compound & method & remark & Γ$_{ex}$ per path for adatom exchange with a surface atom at 25 °C [s⁻¹] & Γ$_{ex}$ per path for adatom exchange with a surface atom at 100 °C [s⁻¹] & Γ$_{ex}$ per path for adatom exchange with a surface atom at 250 °C [s⁻¹] & Γ$_{ex}$ per path for adatom exchange with a surface atom at 400 °C [s⁻¹] \\
\hline
a single Co adatom on Cu(100) with Ga in a quarter of its top layer & transition-state theory on r²SCAN+rVV10 & not checked against measurements; the added element's arrangement is assumed; the prefactor is assumed, and may be tenfold off & 60 & 8900 & 2.7e+06 & 6.3e+07 \\